First-principles data

H2AsPZrO6 (P3m1) / r²SCAN+D3(BJ) (remark: doubtful: two programs disagree under rVV10) / electron effective mass 0.96 m_e